amorphous In2O3, O atom (bonded to 3 In; 3.33 Å from the defect) at an O vacancy holding one H (charge +1; as H on metal; the missing O was bonded to 4 In; nearest metals In at 2.0 Å, In at 2.5 Å, In at 2.6 Å, In at 3.0 Å and In at 3.7 Å) by r2SCAN meta-GGA (remark: such values missed their lab check; a learned potential made the glass) → ¹⁷O QCC (C_Q) 5.92 MHz, η (EFG) 0.26
m-ZrO₂(1̄11) hydroxylated with 4.5 bridging OH nm⁻², reaction Si(nPr)(OMe)3 → Si(nPr)(OMe)2* + OMe* (Si(nPr)(OMe)3 = trimethoxy(propyl)silane), 1.33 nm² supercell, gas pressure 10 Pa by transition-state theory on rev-vdW-DF2//r2SCAN+rVV10 (remark: this method missed its lab check on sticking probabilities; includes a rearrangement of the surface; with estimated vibrations) → log10 of the first-order rate constant for reaction of the adsorbed species, in s⁻¹, at 250 °C 6.5
the reaction MoCl4* + BH2* → MoCl3* + BH2Cl* on Mo(110) by optB88-vdW//rev-vdW-DF2 (remark: the same calculation in rev-vdW-DF2 missed its lab check; only an estimate, as no saddle converged; the top lies below the separated reactants or products) → activation barrier from reactants adsorbed at infinite separation 1.13 eV
methylated amorphous SiO₂ as a model for SiOCH, with 2.8 Si–CH₃ nm⁻² and 1.4 OH nm⁻², acetylacetone (enol) adsorbed, simulation cell cross-section 1.45 nm² by optB88-vdW//r2SCAN+rVV10 (remark: not checked against measurements; one patch of a glass that a learned potential made; the slab may have a lower form) → E_ads of the molecule (negative = bound) -1.01 eV
CH₂ at an sulfur site in freestanding monolayer 2H-MoS₂ by HSE06 hybrid DFT (remark: a lower bound, as the guest's own compounds aren't counted; not checked against measurements) → formation energy of the neutral defect under Mo-rich conditions, with C from graphite and H from H₂ gas 0.72 eV, formation energy of the neutral defect under S-rich conditions, with C from graphite and H from H₂ gas 2.18 eV
Rh(CO)₄ + H₂ abstraction channel of the gas-phase H + RhH(CO)₄ reaction by transition-state theory with Eckart tunneling on r2SCAN-D4//ωB97X-D3(BJ) (remark: not checked against measurements) → log10(k_∞/cm³ molecule⁻¹ s⁻¹) at 100 °C -9.1, log10(k_∞/cm³ molecule⁻¹ s⁻¹) at 200 °C -9.3, log10(k_∞/cm³ molecule⁻¹ s⁻¹) at 300 °C -9.4, log10(k_∞/cm³ molecule⁻¹ s⁻¹) at 400 °C -9.5
YPtSn [Pnma], r2SCAN structure, axes b < a < c by DFT (PBEsol) → ballistic conductance per unit area across the (001) plane 0.327 ×10¹⁵ S/m², ballistic conductance per unit area across the (100) plane 0.347 ×10¹⁵ S/m², ballistic conductance per unit area across the (010) plane 0.512 ×10¹⁵ S/m², ballistic conductance per unit area across the (110) plane 0.463 ×10¹⁵ S/m², ballistic conductance per unit area across the (101) plane 0.341 ×10¹⁵ S/m², ballistic conductance per unit area across the (011) plane 0.482 ×10¹⁵ S/m²
•C≡Si3 defect near the Al₂O₃/4H-SiC(0001) interface, 1.0 Å into the 4H-SiC from interface 2, the C face, (000-1), of 4H-SiC against Al2O3, total charge 0, reaction: C-H → bare C + H in a nearby bond by r2SCAN meta-GGA (remark: one path at one site in one model; the products have a lower arrangement; only H's modes are counted; the same calculation in HSE06 missed its lab check) → ΔE_ZPE‡ (forward, H) -0.143 eV, ZPE correction to the forward barrier (D) -0.101 eV, ΔE_ZPE,rev (H) -0.134 eV, ΔE_ZPE,rev (D) -0.095 eV, zero-point energy contribution to ΔE of reaction, with hydrogen -0.009 eV, reaction ZPE change, products minus reactants, with D -0.006 eV
the gas-phase dissociation CFI3 → CFI2 + I by B2GP-PLYP-D3(BJ)//ωB97X-D3(BJ) (remark: not checked against measurements) → bond dissociation energy at 0 K 1.83 eV
ScRu2 [P63/mmc] by RPBE + Boltzmann transport (remark: the same calculation in r2SCAN missed its lab check; the mean free path is too short for Boltzmann transport to be reliable) → ρ_a(673 K), phonon-limited 185 micro-ohm cm, electron-phonon resistivity at 673 K along [001] 110 micro-ohm cm, average electrical resistivity over crystal directions at 673 K, phonon scattering only 151 micro-ohm cm
hexagonal TaBaSe₃ [P6₃/mmc], cell and coordinates from the r²SCAN meta-GGA by r2SCAN + spin-orbit coupling (remark: without dispersion, so weakly bound layers or chains may lie too far apart) → ρ₀λ product along a (constant mean free path approximation) 86.8 ×10⁻¹⁶ Ω m², resistivity–mean free path product for transport along c, constant-λ approximation 29.2 ×10⁻¹⁶ Ω m², constant-mean-free-path ρλ (harmonic mean over the three principal axes) 52.3 ×10⁻¹⁶ Ω m²
the gas-phase reaction ZrCp2Me2 → ZrCpMe2 + Cp by r2SCAN-D4//PBE0-D3(BJ) (remark: not checked against measurements) → bond dissociation enthalpy at 298 K 407.8 kJ/mol